At the PET-OMat-S+D3(BJ) (machine-learned potential) level, a substitutional In impurity at the Ca site in calcium sulphate (CaSO$_4$) (I4$_1$/a) (1 out of 8) shows a substitution energy of 5.83 eV. According to hybrid DFT (HSE06), the (001) surface of InGa2AlO6 (C2/c) (7.8 Å film) has a calculated smallest direct gap of 2.953 eV.